Computed values

second intermediate in the aqueous cleavage of the Si-O bond of Si(CH3)2(OH)-OSiH3 (a cluster model of a low-k organosilicate) by H2PO4⁻, 3 further explicit waters, etchant at 1 mol/L, associative path; at this point: adduct; ωB97M-V/SMD//B3LYP-D4; Si(central)–O(leaving) Wiberg index: 0.54; intrinsic atomic orbital (IAO) charge on the Si center: 1.65 e; IAO charge on the leaving O: -1.02 e
intermediate in the aqueous cleavage of the Si-O bond of Si(C2H5)(CH3)2-OSiH3 (a cluster model of a silylated oxide or low-k film) by F⁻, 3 further explicit waters, etchant at 1 mol/L, associative path; at this point: adduct; ωB97M-V/SMD//B3LYP-D4; Si(central)–O(leaving) Wiberg index: 0.46; intrinsic atomic orbital (IAO) charge on the Si center: 1.53 e; IAO charge on the leaving O: -1.02 e; bond order (Wiberg) of the new Si–F linkage: 0.33
the first transition state in the aqueous cleavage of the Si-O bond of SiF3-OSiH3 (a cluster model of SiO2) by H3PO4, 6 further explicit waters, etchant at 1 mol/L, associative path; at this point: Si-O forms; ωB97M-V/SMD//B3LYP-D4; Si(central)–O(leaving) Wiberg index: 0.77; intrinsic atomic orbital (IAO) charge on the Si center: 2.07 e; IAO charge on the leaving O: -1.02 e; Si-O WBO (bond being formed): 0.21
the second transition state in the aqueous cleavage of the Si-O bond of SiF3-OGa(OH)2(H2O) (a cluster model of a silicate of Ga) by HF2⁻, 3 further explicit waters, etchant at 1 mol/L, associative path; at this point: 2 H transfers; ωB97M-V/SMD//B3LYP-D4; Si(central)–O(leaving) Wiberg index: 0.65; intrinsic atomic orbital (IAO) charge on the Si center: 2.06 e; IAO charge on the leaving O: -0.89 e
third transition state in the aqueous cleavage of the Si-O bond of Si(CH2Cl)(CH3)2-OSiH3 (a cluster model of a silylated oxide or low-k film) by water, 3 further explicit waters, in pure water, associative path; at this point: Si-O breaks and 2 H transfers; ωB97M-V/SMD//B3LYP-D4; Si(central)–O(leaving) Wiberg index: 0.31; intrinsic atomic orbital (IAO) charge on the Si center: 1.53 e; IAO charge on the leaving O: -1.00 e
SiF3-OSiH3 cluster model of SiO2 at the fourth transition state of its aqueous Si-O bond cleavage by F⁻, 1 further explicit water, etchant at 1 mol/L, associative path; at this point: Si-O breaks; ωB97M-V/SMD//B3LYP-D4; Si(central)–O(leaving) Wiberg index: 0.13; intrinsic atomic orbital (IAO) charge on the Si center: 2.01 e; IAO charge on the leaving O: -0.86 e
the first intermediate in the aqueous cleavage of the Si-O bond of Si(OH)3-OB(OH)2 (a cluster model of borosilicate glass) by HF with HCl, 3 further explicit waters, etchant at 1 mol/L, its parts already together, associative path; at this point: adduct; ωB97M-V/SMD//B3LYP-D4; Si(central)–O(leaving) Wiberg index: 0.55; intrinsic atomic orbital (IAO) charge on the Si center: 1.94 e; IAO charge on the leaving O: -0.89 e; bond order (Wiberg) of the new Si–F linkage: 0.50
second transition state in the aqueous cleavage of the Si-O bond of Si(C(CH3)3)(CH3)2-OSiH3 (a cluster model of a silylated oxide or low-k film) by OH⁻, 3 further explicit waters, etchant at 1 mol/L, associative path; at this point: Si-O breaks; ωB97M-V/SMD//B3LYP-D4; Si(central)–O(leaving) Wiberg index: 0.25; intrinsic atomic orbital (IAO) charge on the Si center: 1.47 e; IAO charge on the leaving O: -1.05 e
first transition state in aqueous cleavage of the Si-O bond of Si(CH3)(OH)2-OSiH3 (cluster model of a low-k organosilicate) by HF, 1 further explicit water, etchant at 1 mol/L, associative path; at this point: Si-F forms and 2 H transfers; ωB97M-V/SMD//B3LYP-D4; Si(central)–O(leaving) Wiberg index: 0.59; intrinsic atomic orbital (IAO) charge on the Si center: 1.82 e; IAO charge on the leaving O: -1.05 e; Si-F WBO (bond being formed): 0.32
the second transition state in the aqueous cleavage of the Si-O bond of Si(NH2)(OH)2-OSiH3 (a cluster model of silicon oxynitride) by HO2⁻ (keeping its O-O bond), 3 further explicit waters, etchant at 1 mol/L, associative path; at this point: H transfer; ωB97M-V/SMD//B3LYP-D4; Si(central)–O(leaving) Wiberg index: 0.53; intrinsic atomic orbital (IAO) charge on the Si center: 1.82 e; IAO charge on the leaving O: -1.02 e
third intermediate in the aqueous cleavage of the Si-O bond of Si(NH2)(OH)2-OSiH3 (a cluster model of silicon oxynitride) by H2F3⁻, 3 further explicit waters, etchant at 1 mol/L, associative path; at this point: adduct; ωB97M-V/SMD//B3LYP-D4; Si(central)–O(leaving) Wiberg index: 0.40; intrinsic atomic orbital (IAO) charge on the Si center: 1.89 e; IAO charge on the leaving O: -0.89 e
first transition state in the aqueous cleavage of the Si-O bond of Si(OH)2-O in the ring Si(OH)2O(SiH2O)4 (a cluster model of SiO2) by two HF, 3 further explicit waters, etchant at 1 mol/L, its parts already together, associative path; at this point: Si-F forms and 2 H transfers; ωB97M-V/SMD//B3LYP-D4; Si(central)–O(leaving) Wiberg index: 0.63; intrinsic atomic orbital (IAO) charge on the Si center: 1.91 e; IAO charge on the leaving O: -1.02 e; Si-F WBO (bond being formed): 0.23
intermediate in the aqueous cleavage of the Si-O bond of Si(CH3)2-O in the ring Si(CH3)2O(SiH2O) (a cluster model of a low-k organosilicate) by water, 3 further explicit waters, in pure water, associative path; at this point: adduct; ωB97M-V/SMD//B3LYP-D4; Si(central)–O(leaving) Wiberg index: 0.49; intrinsic atomic orbital (IAO) charge on the Si center: 1.64 e; IAO charge on the leaving O: -1.08 e
second transition state in the aqueous cleavage of the Si-O bond of Si(SiH3)3-OH (a cluster model of silicon) by OH⁻, 3 further explicit waters, etchant at 1 mol/L, associative path; at this point: Si-O breaks; ωB97M-V/SMD//B3LYP-D4; Si(central)–O(leaving) Wiberg index: 0.13; intrinsic atomic orbital (IAO) charge on the Si center: 0.59 e; IAO charge on the leaving O: -0.91 e
second transition state in the aqueous cleavage of the Si-O bond of Si(OH)3-OAl(OH)3⁻ (a cluster model of a silicate of Al) by F⁻, 3 further explicit waters, etchant at 1 mol/L, associative path; at this point: H transfer; ωB97M-V/SMD//B3LYP-D4 (remark: continuum solvation is poor at so high a charge); Si(central)–O(leaving) Wiberg index: 0.45; intrinsic atomic orbital (IAO) charge on the Si center: 1.90 e; IAO charge on the leaving O: -0.95 e
first intermediate in the aqueous cleavage of the Si-O bond of Si(CH3)F2-OSiH3 (a cluster model of a low-k organosilicate) by H3PO4, 3 further explicit waters, etchant at 1 mol/L, associative path; at this point: adduct; ωB97M-V/SMD//B3LYP-D4; Si(central)–O(leaving) Wiberg index: 0.68; intrinsic atomic orbital (IAO) charge on the Si center: 1.86 e; IAO charge on the leaving O: -1.00 e